Computed values

According to HSE06 on r²SCAN geometries, an O atom (bonded to 3 In and 1 Zn at 2.09 to 2.23 Å) in InGaZnO4 (amorphous, low density, 4.75 g/cm³) (sample 2, generated by quenching, no defect introduced) (remark: such values missed their lab check; a learned potential made the glass) has a quadrupole coupling C_Q of ¹⁷O of 3.29 MHz.